r2SCAN with semicore states gives a Zn atom (bonded to 4 O at 1.89 to 2.04 Å) in amorphous InGaZnO4 of low density (4.75 g/cm³) (defect-free, quenched sample 4) (remark: such values missed their lab check; a learned potential made the glass) a quadrupole coupling C_Q of ⁶⁷Zn of 23.4 MHz.
r2SCAN+rVV10 predicts that layered hexagonal phase of Al0.67Sc0.33N with a gallium cation fraction of 16.7%, constrained to stay flat (+2% biaxial strain relative to the wurtzite phase's (0001) plane, one Al24Sc16Ga8N48 SQS cell) (remark: not checked against measurements) has an energy relative to the wurtzite film of 152.8 meV per formula unit.
PBEsol predicts that rock salt Al0.75Sc0.25N with Be on 12.5% of the cation sites and compensating vacancies on 4.17% of the N sites (stress-free, one quasi-random Al30Sc12Be6N46 cell) (remark: not checked against measurements) has a lattice constant a of 4.179 Å.
ωB97M-V//ωB97X-D3(BJ) gives gas-phase NCO⁺ formation via e⁻ + HfCl3(NCO) → HfCl3 + NCO⁺ + 2e⁻ (remark: not checked against measurements) a thermochemical threshold energy at 0 K of 17.09 eV.
r2SCAN-D4//PBE0-D3(BJ) gives the gas-phase reaction PH2(tBu) + NH3 → PH(tBu)(NH2) + H2 (remark: not checked against measurements; the barrier from the reactants' complex may be much higher) an activation enthalpy at 298 K (one step, from separated reactants) of 230.9 kJ/mol.
r2SCAN on r2SCAN+rVV10 geometries predicts that a free-standing Hf0.5Zr0.5O2 slab (parent phase: tetragonal P42/nmc, orientation: (100), cation layers: 8) (1 NH-for-O substitution(s) per 37 Å² surface cell on each side, layer-by-layer Hf/Zr ordering, indices of the 3.6 × 3.6 × 5.2 Å bulk cell) (remark: not checked against measurements; the film left that phase as it relaxed, and what it became depends on the search; sensitive to the arrangement of H) has a magnitude of the difference between its faces' vacuum levels of 0.00 eV.
PBEsol gives InNbS2 (No. 187) (at the r2SCAN equilibrium geometry) a product ρλ of resistivity and mean free path (constant mean free path, along a) of 23.1 ×10⁻¹⁶ Ω m², a product ρλ of resistivity and mean free path (constant mean free path, along c) of 36.1 ×10⁻¹⁶ Ω m² and a product ρλ of resistivity and mean free path (constant mean free path, from the conductivity's mean over directions) of 26.3 ×10⁻¹⁶ Ω m².
HSE06 on r2SCAN geometries predicts that an O atom (bonded to 1 In and 3 Zn; 3.26 Å from the defect) at an O vacancy (charge +2; the missing O was bonded to 2 In and 2 Zn; nearest metals In at 1.8 Å, Zn at 2.2 Å, Zn at 2.5 Å, In at 2.9 Å and Zn at 3.2 Å) in amorphous In-Zn oxide (In:Zn = 1:5) (remark: such values missed their lab check; a learned potential made the glass) has a quadrupole coupling C_Q of ¹⁷O of 3.52 MHz.
CCSD(T)//ωB97X-D3(BJ) predicts that the loss of O⁻ from MoOI2 on gas-phase electron attachment to leave neutral MoI2 (remark: not checked against measurements; some of this molecule's thresholds have a large triples correction) has a thermochemical threshold energy at 0 K of 5.33 eV.
r2SCAN + SOC gives AuCu3-type YSn3 (No. 221) (at the r2SCAN equilibrium geometry) a product ρλ of resistivity and mean free path (constant mean free path) of 9.57 ×10⁻¹⁶ Ω m².
rev-vdW-DF2//r2SCAN+rVV10 gives the reaction Ge (adatom) + Si (top layer) → Ge (top layer) + Si (adatom) (incorporation of an adatom) on unpassivated, adsorbate-free Si(001) surface, 2×1 (2.36 nm² surface cell) (remark: not checked against measurements) an incorporation energy (negative if favourable) of 0.05 eV.
ωB97M-V//ωB97X-D3(BJ) predicts that the gas-phase dissociative electron attachment e⁻ + GeCl4(PMe3) → GeCl3(PMe3)⁻ (as loosely held pieces) + Cl (remark: not checked against measurements) has a thermochemical threshold energy at 0 K of -0.08 eV.
r2SCAN + Boltzmann transport with a constant mean free path predicts that Mo3Ni2N (No. 213) (at the r2SCAN equilibrium geometry) (remark: this method missed its lab check; may not be converged; the bands' parts of the mean Hall coefficient nearly cancel, so unequal scattering could change even its sign) has an ordinary weak-field Hall coefficient at 295 K (negative if electron-like) of 1.16 ×10⁻¹⁰ m³/C.
transition-state theory on optB88-vdW//r2SCAN+rVV10 predicts that the reaction Mo(NtBu)2(NMe2)* + H2 → MoH(NtBu)(NHtBu)(NMe2)* on O-bound bis(tert-butylimido)(dimethylamido)molybdenum fragment from the reaction of Mo(NtBu)2(NMe2)2 with surface O-H (byproduct HNMe2) on amorphous Al2O3 having 7.2 OH per nm² (in-plane cell area 2.22 nm², pressure of the gas 10 Pa) (remark: not checked against measurements; one patch of a glass that a learned potential made; the precursor's own reaction is doubtful; the product can fall back, so it assumes a further step that takes 1 s; the slab has a lower form; with estimated vibrations) has a log10 of the net rate per site in s⁻¹, ignoring competing reactions (150 °C) of -16.4, a log10 of the net rate per site in s⁻¹, ignoring competing reactions (250 °C) of -12.9, a log10 of the net rate per site in s⁻¹, ignoring competing reactions (350 °C) of -11.8 and a log10 of the net rate per site in s⁻¹, ignoring competing reactions (450 °C) of -11.8.
LAK + Boltzmann transport with a constant mean free path gives Pd3Be (No. 63) (geometry optimized at the r²SCAN level, axis convention a < c < b) (remark: the same calculation in r2SCAN missed its lab check) an apparent carrier density from the size of the mean Hall coefficient at 295 K of 3.66 ×10²² cm⁻³ and a Hall mobility at 295 K per nm of mean free path of 1.43 cm²/(V s).
r2SCAN+rVV10 predicts that the removal of one surface atom as GaCl3(g) on hydroxylated β-Ga2O3(010) surface (5.8 terminal OH nm⁻², 5.8 bridging OH nm⁻²) after substitution of Cl for 8.7 OH nm⁻² (1.37 nm² surface cell) (remark: not checked against measurements; a rebuilt layer, which a real surface needn't reach; an upper bound) has a removal energy (at the easiest site found, with any ligands taken from the surface) of 1.58 eV.